DFT results

PBE+D3(BJ) gives trigonal Zn3S2Se [No. 156] a calculated electronic band gap of 1.58 eV.
DFT-PBEsol gives alpha-cristobalite SiO2 [P41212] a calculated electronic band gap of 5.55 eV. Experiment gives SiO2 (phase not stated) a band gap of 9.0 eV (indirect).
DFT-r2SCAN predicts that La7Pt3 [P63mc] has a calculated electronic band gap of 0.00 eV.
DFT-PBE gives orthorhombic NbTi3Si2Ge2 [No. 47] (at 7.5 GPa) a calculated electronic band gap of 0.00 eV.
PBE0 predicts that tetragonal PrOCl [No. 129] has a calculated electronic band gap of 5.13 eV.
PBE0@PBE predicts that Ga2AlB3N6 [Amm2] has a calculated electronic band gap of 4.81 eV.
DFT-HSE06 gives Sr2ZrHfO6 [P4/mmm] a calculated electronic band gap of 5.01 eV.
DFT-PBEsol gives tetragonal ordered Hf0.25Ti0.25Zr0.5O2 [No. 121] ((110) in-plane biaxial strain of +0.75%) a calculated electronic band gap of 3.37 eV.
GW (G0W0@PBE) gives trigonal Al3P2As [No. 156] (+2.4% biaxial strain in (0001), no Poisson relaxation) a calculated electronic band gap of 2.11 eV.
DFT-r2SCAN predicts that orthorhombic PdPtSi2 [No. 31] ((001) in-plane biaxial strain of +2%) has a calculated electronic band gap of 0.00 eV.
DFT-PBE predicts that tetragonal HfO2 [No. 137] has a calculated electronic band gap of 4.73 eV. Experiment gives HfO2 (phase not stated) a band gap of 5.6 eV.
HSE06@PBE predicts that orthorhombic ordered Sn0.75Ge0.25O2 [No. 71] (+1.5% [010] uniaxial strain) has a calculated electronic band gap of 2.29 eV.